Computed values

monoclinic In2Ga2P2SbAs (space group Cm, no. 8) by r2SCAN+D3(BJ) (remark: doubtful: it includes the strain energy of another functional's geometry) → E_f -0.3 eV/atom
rhombohedral PbAg4Sb2 (space group R-3m, no. 166) by PET-MAD-S 1.6 (machine-learned potential) → E_f 0.0 eV/atom
orthorhombic ZrGe3O8 (space group C222, no. 21) by MACE-MPA-0 (machine-learned potential) → E_f -2.1 eV/atom
InVSe4 (space group P21/c) by MACE-MPA-0 (machine-learned potential) → E_f -0.4 eV/atom
Ta5Al2C3 (space group R-3m) by DFT-PBE → E_f -0.6 eV/atom
tetragonal Sc2CuGa8 (space group P4/mmm, no. 123) by PET-OMat-S (machine-learned potential) → E_f -0.4 eV/atom
monoclinic Ni4GeSi3 (space group Pm, no. 6) by MACE-MPA-0 (machine-learned potential) → E_f -0.5 eV/atom
monoclinic WMo2GeSi5 (space group Cm, no. 8) by DFT (LDA) (remark: doubtful: it includes the strain energy of another functional's geometry) → E_f -0.5 eV/atom